First-principles data

When the Li1 Na14 (110) surface [P4₂/mnm] is calculated with DFT (r2SCAN), the surface energy per unit area is 0.24 J m-2. When the (112) surface of Ag2PbMgS4 [I-4] is calculated with r²SCAN+rVV10, the surface energy per unit area is 0.53 J m-2.